DFT-r2SCAN predicts that Fe2Pt3Ni2 in Cm, monoclinic has a density of electronic states g(E) within roughly 0.2 eV on either side of the Fermi level of 0.790 states/eV per atom, a spin polarization ratio near the Fermi energy of -58.35 % and a max. atomic spin moment m_s of 3.169 μB.
DFT-r2SCAN gives Pt2Ni in C2/m, monoclinic a density of electronic states g(E) within roughly 0.2 eV on either side of the Fermi level of 1.201 states/eV per atom, a spin polarization ratio near the Fermi energy of -53.66 % and a max. atomic spin moment m_s of 0.977 μB.
rev-vdW-DF2 predicts that a nanosheet of TiSnTeS3 (at the lattice parameters of ZrSnTeS3) has a density of electronic states g(E) within roughly 0.2 eV on either side of the Fermi level of 0.218 states/eV per atom.
TM gives Ru4PdGa5 in P4/mmm, tetragonal a density of electronic states g(E) within roughly 0.2 eV on either side of the Fermi level of 0.665 states/eV per atom.
LDA (VWN) gives CoPtNi2Si4 in I4mm, tetragonal ((001)-plane biaxial strain: +2.4%) a density of electronic states g(E) within roughly 0.2 eV on either side of the Fermi level of 0.382 states/eV per atom.
DFT-r2SCAN predicts that RuRh8 in I4/mmm, tetragonal (+2% biaxial (001) strain at constant perpendicular cell length) has a density of electronic states g(E) within roughly 0.2 eV on either side of the Fermi level of 1.143 states/eV per atom, an E_strained − E_unstrained of 20.43 meV per atom and an average in-plane stress (tensile positive) of 11.65 GPa.
DFT-PBEsol gives BiTeSe3 in P2_1/m, monoclinic (under 6 GPa pressure) (remark: doubtful: it relaxed to a cell whose proportions differ from the given one's by over 8%) a density of electronic states g(E) within roughly 0.2 eV on either side of the Fermi level of 0.234 states/eV per atom.
DFT-PBEsol predicts that Cr2GaC MAX phase in P6_3/mmc, hexagonal (+3% axial strain in the [0001] direction) has a density of electronic states g(E) within roughly 0.2 eV on either side of the Fermi level of 0.814 states/eV per atom, an E_strained − E_unstrained of 8.181 meV per atom and a uniaxial normal stress (compression negative) of 8.247 GPa.
DFT-r2SCAN predicts that ScTaCoSi2 in C2/m, monoclinic has a density of electronic states g(E) within roughly 0.2 eV on either side of the Fermi level of 0.599 states/eV per atom.
BEEF-vdW predicts that Ga2GeN in P6_3/mmc, hexagonal has a density of electronic states g(E) within roughly 0.2 eV on either side of the Fermi level of 0.360 states/eV per atom.
DFT-r2SCAN predicts that Ca2ZnIn2 in C2/m, monoclinic has a density of electronic states g(E) within roughly 0.2 eV on either side of the Fermi level of 0.523 states/eV per atom.
optB88-vdW predicts that VMnIrAu in Pmmm, orthorhombic (remark: doubtful) has a density of electronic states g(E) within roughly 0.2 eV on either side of the Fermi level of 0.560 states/eV per atom, an average Fermi velocity of 3.534 10⁵ m/s, a spin polarization ratio near the Fermi energy of -57.36 % and a max. atomic spin moment m_s of 2.861 μB.